Task: estimate the r2SCAN meta-GGA result for ScVN2 in R-3m.
Answer: ρ 5.12 g/cm³ and formation energy ΔEcp relative to the most competing phases 51 meV per atom

Q: What does r2SCAN+rVV10 give for LaBiSbO6 in C2/c?
A: The ρ is 7.77 g/cm³, the formation energy ΔEcp relative to the most competing phases is 40 meV per atom and the cohesive energy per atom is 5.08 eV per atom.

Task: estimate the r2SCAN+D4 result for As2TeSe2 in P21/c, #14.
Answer: ρ 5.15 g/cm³ and formation energy ΔEcp relative to the most competing phases -3 meV per atom

Task: estimate the r2SCAN meta-GGA result for InOsO4 in Pnc2, #30.
Answer: ρ 8.73 g/cm³, formation energy ΔEcp relative to the most competing phases 22 meV per atom and cohesive energy per atom 5.03 eV per atom

Q: What does r2SCAN meta-GGA give for VCo12Ni10B6 in Fm-3m, #225?
A: The ρ is 8.39 g/cm³, the cohesive energy per atom is 5.12 eV per atom and the density of states at the Fermi level is 1.059 per eV per atom.

Task: estimate the r2SCAN+U+rVV10 result for NiMo2O7 in P-1, #2.
Answer: ρ 5.09 g/cm³ and formation energy ΔEcp relative to the most competing phases 26 meV per atom

Task: estimate the r2SCAN meta-GGA result for FePdGe2 in P21/m, #11.
Answer: ρ 8.59 g/cm³, cohesive energy per atom 4.30 eV per atom and density of states at the Fermi level 0.30 per eV per atom

Task: estimate the r2SCAN meta-GGA result for NbB6 in R-3m.
Answer: ρ 4.51 g/cm³, formation energy ΔEcp relative to the most competing phases 82 meV per atom, cohesive energy per atom 6.49 eV per atom and density of states at the Fermi level 0.09 per eV per atom

Q: What does r2SCAN meta-GGA give for TcTe2O6 in Pmmn?
A: The ρ is 6.00 g/cm³, the formation energy ΔEcp relative to the most competing phases is 77 meV per atom and the cohesive energy per atom is 4.29 eV per atom.

Task: estimate the r2SCAN+rVV10 result for Cu2CTe3 in Imm2, #44.
Answer: ρ 6.59 g/cm³, formation energy ΔEcp relative to the most competing phases 479 meV per atom, cohesive energy per atom 3.48 eV per atom and density of states at the Fermi level 0.29 per eV per atom

Q: What does r2SCAN meta-GGA give for SrLa2O4 in I4/mmm?
A: The ρ is 5.53 g/cm³, the formation energy ΔEcp relative to the most competing phases is 508 meV per atom and the cohesive energy per atom is 5.98 eV per atom.

Task: estimate the r2SCAN meta-GGA result for Y2Ge3N6 in Fdd2, #43.
Answer: ρ 5.24 g/cm³ and cohesive energy per atom 5.21 eV per atom

Task: estimate the r2SCAN meta-GGA result for VCrNi2 in I-4m2.
Answer: ρ 7.76 g/cm³, formation energy ΔEcp relative to the most competing phases 145 meV per atom, cohesive energy per atom 4.39 eV per atom and density of states at the Fermi level 0.72 per eV per atom

Task: estimate the r2SCAN meta-GGA result for Na2NiScO4 in P-1, #2.
Answer: ρ 4.13 g/cm³, formation energy ΔEcp relative to the most competing phases 46 meV per atom and cohesive energy per atom 4.99 eV per atom

Task: estimate the r2SCAN meta-GGA result for Sc2Co2NiCuIn2 in P-4m2.
Answer: ρ 7.50 g/cm³, formation energy ΔEcp relative to the most competing phases 48 meV per atom, cohesive energy per atom 4.18 eV per atom and density of states at the Fermi level 0.40 per eV per atom

Task: estimate the r2SCAN meta-GGA result for Ru2WReO8 in Pnn2, #34.
Answer: ρ 9.28 g/cm³, formation energy ΔEcp relative to the most competing phases 56 meV per atom, cohesive energy per atom 5.84 eV per atom and density of states at the Fermi level 0.09 per eV per atom